Calculated properties

PET-OMat-S (machine-learned potential) gives CoRuO3 (R3c) (remark: not the ground state) an elastic modulus C44 of 59.02 GPa and a highest Gamma-point phonon wavenumber of the calculated cell of 556.0 cm-1.